## MgInGaO4 [R3m, rhombohedral], biaxial ε∥ = -1%, (0001) plane
SevenNet-l3i5 (machine-learned potential) results
E_strained − E_unstrained: 1.823 meV atom⁻¹
average of the two in-plane principal stresses (tension taken as positive): -2.457 GPa

## hexagonal zinc(II) selenide, shear strain of +5.4% between the [11-20] and [1-100] directions
SevenNet-0 (machine-learned potential) results
E_strained − E_unstrained: 4.577 meV atom⁻¹
stress in shear: 1.146 GPa

## ZrSiO4 [I41/amd], +3% biaxial strain in the (110) plane
DFT-PBEsol results
E_strained − E_unstrained: 18.61 meV atom⁻¹
average of the two in-plane principal stresses (tension taken as positive): 8.932 GPa

## NaGeSb [P63mc], +2% biaxial strain in the (0001) plane
vdW-DF3-opt2 results
E_strained − E_unstrained: 4.551 meV atom⁻¹
average of the two in-plane principal stresses (tension taken as positive): 1.305 GPa

## full-Heusler TaFe2Al [Fm-3m, cubic], (110)-plane biaxial strain: +2.4%, cell clamped out of plane
MS2 results
E_strained − E_unstrained: 23.02 meV atom⁻¹
average of the two in-plane principal stresses (tension taken as positive): 12.41 GPa

## GaAlB2N4 [Pm], -1.5% biaxial strain in the (010) plane
LAK results
E_strained − E_unstrained: 8.916 meV atom⁻¹
average of the two in-plane principal stresses (tension taken as positive): -10.62 GPa

## hcp Ru [P63/mmc], -3% uniaxial strain along [11-20]
DFT-PBEsol results
remark: doubtful
E_strained − E_unstrained: 22.51 meV atom⁻¹

## ordered InAs0.4Sb0.6 [Imm2, orthorhombic], biaxial ε∥ = -1.5%, (001) plane
r²SCAN+D4 results
E_strained − E_unstrained: 3.169 meV atom⁻¹
average of the two in-plane principal stresses (tension taken as positive): -1.074 GPa

## titanite-type CaGe2O5 [C2/c, monoclinic], uniaxial strain ε = -1% along [010]
DFT (LDA) results
E_strained − E_unstrained: 0.939 meV atom⁻¹
stress along the uniaxial loading direction (positive for tension): -2.721 GPa

## Na4RaP2 [R-3m, rhombohedral], uniaxial [1-100] strain of -3%, laterally clamped
r²SCAN+D3(BJ)+SOC results
E_strained − E_unstrained: 5.489 meV atom⁻¹
stress along the uniaxial loading direction (positive for tension): -2.387 GPa

## Pt6SiGe3 [C2/m], -0.8% uniaxial strain along [100]
PET-OMAD-S (machine-learned potential) results
E_strained − E_unstrained: 0.397 meV atom⁻¹
stress along the uniaxial loading direction (positive for tension): -0.991 GPa

## argutite (germanium oxide), (110)-plane biaxial strain: +2%, cell clamped out of plane
DFT (LDA) results
E_strained − E_unstrained: 14.74 meV atom⁻¹
average of the two in-plane principal stresses (tension taken as positive): 11.93 GPa

## CuAl3P2Se2 [P-4m2, tetragonal], biaxial ε∥ = -1%, (001) plane
PET-OMat-S+D3(BJ) (machine-learned potential) results
E_strained − E_unstrained: 1.405 meV atom⁻¹
average of the two in-plane principal stresses (tension taken as positive): -1.098 GPa

## InBPSb [R3m, rhombohedral], uniaxial strain ε = -1.5% along [0001]
DFT-PBEsol results
E_strained − E_unstrained: 2.735 meV atom⁻¹
stress along the uniaxial loading direction (positive for tension): -2.601 GPa

## InGaAlAs3 [P3m1, trigonal], uniaxial strain ε = +3% along [0001]
PET-MAD-S 1.6+D3(BJ) (machine-learned potential) results
E_strained − E_unstrained: 7.723 meV atom⁻¹
stress along the uniaxial loading direction (positive for tension): 3.435 GPa

## WC-type zirconium monosulfide, biaxial ε∥ = +1%, (10-10) plane
DFT-HSE06 results
E_strained − E_unstrained: 3.160 meV atom⁻¹
average of the two in-plane principal stresses (tension taken as positive): 2.865 GPa